## F1 H1 La2 Te2 (P-6m2, no. 187)
PET-MAD-S 1.6+D3(BJ) (machine-learned potential) results
remark: without LO-TO splitting
highest Γ-point phonon frequency: 788 cm-1

## Ca1 Co1 Cu1 Si2 (I-4m2, no. 119)
PBEsol results
elastic tensor component C$_{33}$: 184.4 GPa
elastic tensor component C$_{44}$: 69.94 GPa
Poisson's ratio ν$_H$ in the Hill approximation: 0.279
polycrystalline longitudinal sound velocity: 6.320 km s⁻¹
S-wave velocity of the polycrystalline material: 3.498 km s⁻¹
θ$_D$ from elastic constants: 469.1 K

## Cd4 S2 Se1 Te1 (P3m1, no. 156), -3% uniaxial strain along [0001]
r²SCAN results
calculated bandgap: 0.55 eV

## Ge4 Sc1 Ti1 Zr4 (P4/m, no. 83), on the lattice of ScZr4TiSi4
r2SCAN+SOC results
calculated bandgap: 0.00 eV